Q: What does r2SCAN+rVV10 give for a neutral Ga atom on Si's site in clean 2×1 Si(001) with all top-layer sites occupied by arsenic (in-plane supercell area 2.36 nm²) (remark: this method missed its lab check; includes a rearrangement of the surface)?
A: The segregation energy from the ninth atomic layer to the third atomic layer (under a dimer row) (negative if favourable) is 0.15 eV.

Q: What does r2SCAN+rVV10 give for a neutral N atom on Si's site in clean Si(001) (2×1) with two atomic layers of Ge on top (in-plane supercell area 2.36 nm²) (remark: this method missed its lab check; includes a rearrangement of the surface)?
A: The segregation energy from the ninth atomic layer to the third atomic layer (under a dimer row) (negative if favourable) is -1.04 eV, the segregation energy from the ninth atomic layer to the fourth atomic layer (between the dimer rows) (negative if favourable) is -0.14 eV, the segregation energy from the ninth atomic layer to the fourth atomic layer (under a dimer row) (negative if favourable) is -1.26 eV and the segregation energy from the ninth atomic layer to the sixth atomic layer (negative if favourable) is -0.05 eV.

Task: estimate the RPBE//r2SCAN+rVV10 result for a neutral Pb atom on Si's site in clean Si(001)-2×1, strained by +1.5% in its plane (2.44 nm² cell) (remark: r2SCAN+rVV10 missed its lab check; includes a rearrangement of the surface).
Answer: segregation energy from the ninth atomic layer to the third atomic layer (under a dimer row) (negative if favourable) -0.22 eV